{"compound": "SrCu₂Sn₂", "space_group": "C2/m", "method": "r2SCAN-L", "density of states within about 0.2 eV of the Fermi level [states/eV per atom]": 0.404}
{"compound": "W₂IrCu", "space_group": "I4/mmm", "method": "r²SCAN", "energy of formation [eV per atom]": 0.2}